Calculated properties

reaction Ti(CH3)Cl3(g) → 1/4 TiC(s) + 3/4 TiCl4(g) + 3/4 CH4(g); RPBE//rev-vdW-DF2 (remark: this method missed its lab check, putting depositions too far uphill); electronic reaction energy ΔE<sub>r</sub> -0.76 eV; Gibbs reaction energy at 200 °C, all gases at 1 bar each -0.90 eV; Gibbs reaction energy at 300 °C, all gases at 1 bar each -0.92 eV; Gibbs reaction energy at 400 °C, all gases at 1 bar each -0.95 eV
the aqueous cleavage of the Si-N bond of Si(NH2)2(OH)-NHSiH3 (a cluster model of silicon nitride) by F⁻, 6 further explicit waters, etchant at 1 mol/L, associative path; LC-ωPBE-D3(BJ)/SMD//B3LYP-D4 (remark: this method missed its lab check); Gibbs free energy of the reactant complex relative to the separated reactants at 25 °C 10.9 kJ/mol; first transition-state free energy referenced to the reactants at infinite separation (silicon–fluorine bond formation, 25 °C) 29.4 kJ/mol; ΔG of the first intermediate (adduct) vs. separated reactants at 25 °C 21.2 kJ/mol; G(TS2) − G(separated reactants) for H transfer at 25 °C 47.8 kJ/mol; ΔG(separated reactants → adduct Int2) at 25 °C 48.1 kJ/mol; relative Gibbs energy of the post-reaction complex (25 °C, separated reactants as zero) -19.2 kJ/mol
amorphous oxide of In and Ga in the atomic ratio 2:1, Ga atom (bonded to 4 O; to 5 O without the defect; 2.47 Å from the defect) at interstitial H (charge -1; as H on metal; nearest metals In at 1.8 Å, Ga at 2.5 Å, Ga at 2.8 Å, Ga at 2.9 Å and Ga at 3.0 Å); r2SCAN (remark: such values missed their lab check; a learned potential made the glass; usually not the lowest form at this charge; includes a lasting rearrangement of the glass); C_Q(⁷¹Ga) -16.5 MHz; η (EFG) 0.29
corundum (alumina), carbon incorporated on the oxygen sublattice adjacent to yttrium incorporated on the aluminum sublattice (C<sub>O</sub>–Y<sub>Al</sub>), charge +1, spin 1/2, about C1 symmetry, nucleus: O with 1 C at 1.54 Å and 3 Al at 1.88 to 2.07 Å, 1.54 Å from the atom with the most spin; r2SCAN on HSE06 geometries (remark: a lower, rearranged state exists; in a test radical the isotropic part was over 25% off the all-electron value); isotropic part of the ¹⁷O hyperfine tensor -12.5 MHz; anisotropic part b of the ¹⁷O hyperfine interaction (A∥ = a<sub>iso</sub> + 2b) -6.79 MHz